DFT results

| compound | space group | method | theoretical minimum direct band gap (G0W0+SOC) [eV] | theoretical difference between the direct and fundamental band gaps (G0W0+SOC) [eV] |
|---|---|---|---|---|
| CaHgCl4 | Pc, No. 7 | G0W0@r²SCAN (with r²SCAN's spin-orbit coupling added) | 4.18 | 0.00 |
| Na6MgCH4Cl8 | F-43m | G0W0@r²SCAN | 8.46 | 0.04 |
| barium titanium germanate | P4bm, No. 100 | G0W0@r²SCAN (with r²SCAN's spin-orbit coupling added) | 6.39 | 0.10 |
| lithium rhodanide | Pnma, No. 62 | G0W0@r²SCAN | 6.56 | 0.40 |
| lithium tetrahydridogallate | Cmcm, No. 63 | G0W0@r²SCAN (with r²SCAN's spin-orbit coupling added) | 7.18 | 0.32 |
| β-mercury(II) iodate | - | G0W0@r²SCAN (with r²SCAN's spin-orbit coupling added) | 4.54 | 0.14 |
| BaMgBiH | P3m1 | G0W0@r²SCAN (with r²SCAN's spin-orbit coupling added) | 2.18 | 0.24 |
| Pb2(BO3)I | P321, No. 150 | G0W0@r²SCAN (with r²SCAN's spin-orbit coupling added) | 4.42 | 0.17 |